Simulation summary

r2SCAN on HSE06 geometries gives the complex formed by antimony at a substitutional site and an interstitial carbon atom in diamond cubic Si in No. 227 (charge 0, spin 1/2, about Cs symmetry, nucleus: Si with 4 Si at 2.33 to 2.36 Å, 3.71 Å from the atom with the most spin, mean of 2 alike) (remark: the isotropic part lacks core polarization) a ²⁹Si a$_{iso}$ of -22.8 MHz and an axial component b of the ²⁹Si hyperfine tensor (A∥ = a + 2b) of -3.09 MHz.
DD-PBE0 on HSE06 geometries gives the complex formed by phosphorus substituting for silicon and a carbon interstitial in 4H-SiC (4H polytype, charge 0, spin 1/2, on the hexagonal site of Si, about Cs symmetry, nucleus: Si with 5 C at 1.86 to 2.21 Å, 2.21 Å from the atom with the most spin, mean of 2 alike) (remark: the isotropic part lacks core polarization) a ²⁹Si a$_{iso}$ of -47.5 MHz and an axial component b of the ²⁹Si hyperfine tensor (A∥ = a + 2b) of -2.99 MHz.